Simulation summary

r2SCAN+rVV10 shifted to the HSE06 gap run on rhombohedral K₃Tl₃PbBr₈ [R-3m] finished: static index of refraction (electronic only) = 1.89, electronic dielectric constant = 3.58, refractive index n (λ = 589 nm) = 1.95, long-wavelength birefringence = 0.020, optical anisotropy Δn (589 nm) = 0.024, Abbe no. = 20